First-principles data

## In3Al2GaSb6 (C2/m)
PBEsol results
lowest optical phonon frequency at Γ (imaginary shown as negative): 40.67 cm-1

## CuHg2ScSe4 (I-4)
SevenNet-l3i5 (machine-learned potential) results
lowest optical phonon frequency at Γ (imaginary shown as negative): 26.55 cm-1